Cu$_{3}$InO$_{2}$ (space group R$\bar{3}$m, No. 166)
functional: PBEsol
remark: without LO-TO splitting
top zone-centre optical mode: 610 cm-1

AlTlLi$_{2}$Se$_{4}$ (space group I$\bar{4}$, No. 82), under biaxial strain of -1% in the (001) plane
functional: PBEsol
lowest zone-center optical phonon frequency (negative if imaginary): 53.05 cm-1
mean electronic dielectric constant ε$_{∞}$: 6.696
polarization-averaged long-wavelength refractive index: 2.588

Zn2SnHgTe4 (space group I-4, tetragonal)
functional: BEEF-vdW
remark: doubtful: the gap is so narrow that the bands may be crossed or inverted
theoretical VBM–CBM gap: 0.09 eV

ZnRu$_{2}$V (space group P4/mmm, No. 123), uniaxial strain ε = -1% along [110]
functional: HSE06
remark: without LO-TO splitting
top zone-centre optical mode: 301 cm-1

Zn$_{2}$CdS$_{2}$Se (space group R3m, No. 160)
functional: BEEF-vdW
atomic volume: 23.6 Å3/atom

Zr2SbS (space group R3m)
functional: r²SCAN
crystallographic density D$_{x}$: 6.676 g/cc
mean nearest-neighbor separation: 2.668 Å
lattice parameter a: 3.785 Å
unit-cell edge length c: 20.23 Å
⟨d$_{NN}$⟩ (Zr site, 3-fold coordination): 2.577 Å

TaRbO$_{3}$ (space group Cmmm, No. 65)
functional: r²SCAN
remark: doubtful
hole eff. mass (directional harmonic avg.): 2.195 m_e

InZnY$_{2}$ (space group Fm$\bar{3}$m, No. 225), under biaxial strain of +1% in the (110) plane
functional: r²SCAN
crystallographic density D$_{x}$: 5.928 g/cc
mean nearest-neighbor separation: 3.175 Å
shortest bond length from Y to its first coordination sphere: 3.174 Å
distance from yttrium to the furthest atom in its first coordination sphere: 3.214 Å
out-of-plane strain ε$_{⊥}$ for the (110) orientation: -0.576 %